DFT results

Task: estimate the DFT-PBEsol result for titanium tritelluride (TiTe3) (P4/mmm) (under biaxial strain of +2% in the (110) plane).
Answer: unit-cell edge length a 4.292 Å, unit-cell edge length c 6.174 Å, calculated density 6.291 g/cm3, average distance from each atom to its closest neighbor 2.997 Å, shortest bond length from Te to its first coordination sphere 2.997 Å and maximum distance from Te to its first-shell neighbors 3.087 Å

Task: estimate the rVV10 result for C14H14I2N2OZn (P-1).
Answer: volume 12.3 Å3/atom

Q: What does MACE-MPA-0 (machine-learned potential) give for Ti5C4 (I4/m)?
A: The polycrystalline shear modulus in the Voigt-Reuss-Hill approximation is 157.3 GPa, the Young's modulus E in the Hill approximation is 384.2 GPa, the elastic stiffness coefficient c11 is 436.9 GPa, the elastic stiffness coefficient c12 is 119.2 GPa, the elastic stiffness coefficient c13 is 114.4 GPa and the elastic stiffness coefficient c33 is 503.4 GPa.

Q: What does SevenNet-0 (machine-learned potential) give for SnCrMn2S6 (R3)?
A: The heat of formation is -0.52 eV atom⁻¹.